First-principles data

Task: estimate the r2SCAN+U result for CrP₃O₉ (space group #9).
Answer: E_f -2.42 eV/atom

Q: What does r2SCAN give for Sr(NH₂)₂ (space group #141)?
A: The E_f is -0.64 eV/atom.
In experiments on it, the formation enthalpy is -83.2 kcal/mol, or -0.515 eV/atom (298 K).

Task: estimate the r2SCAN result for LaInTeO₆ (space group #163).
Answer: E_f -2.15 eV/atom

Task: estimate the r2SCAN result for Ba₂Ta₂O₇ (space group #63).
Answer: E_f -3.29 eV/atom

Q: What does r2SCAN+rVV10 give for BaAg2GeSeS3 (space group P1)?
A: The E_f is -0.91 eV/atom.

Task: estimate the r2SCAN result for SrIr₂As₂ (space group #139).
Answer: E_f -0.70 eV/atom

Task: estimate the r2SCAN+rVV10 result for In₆Se₇ (space group #11).
Answer: E_f -0.65 eV/atom

Q: What does r2SCAN give for La₅Y₃O₁₂ (space group #24)?
A: The E_f is -3.73 eV/atom.

Task: estimate the r2SCAN+rVV10 result for ordered Mg₀.₅Hg₀.₅Te (space group #115).
Answer: E_f -0.58 eV/atom

Task: estimate the r2SCAN+rVV10 result for Ag₂InGaTe₄ (space group #121).
Answer: E_f -0.29 eV/atom

Task: estimate the r2SCAN result for GdSiO (space group #166).
Answer: E_f -2.29 eV/atom

Task: estimate the r2SCAN result for Ni₃Ga₄ (space group #230).
Answer: E_f -0.41 eV/atom

Q: What does r2SCAN give for Rb₄Mg₃H₁₀ (space group #64)?
A: The E_f is -0.33 eV/atom.

Task: estimate the r2SCAN result for Ba₂Y₂O₅ (space group #12).
Answer: E_f -3.35 eV/atom

Q: What does r2SCAN+rVV10 give for Cu₂MgSnTe₄ (space group #111)?
A: The E_f is -0.35 eV/atom.

Task: estimate the r2SCAN+rVV10 result for AgCrO₃F (space group #12).
Answer: E_f -1.57 eV/atom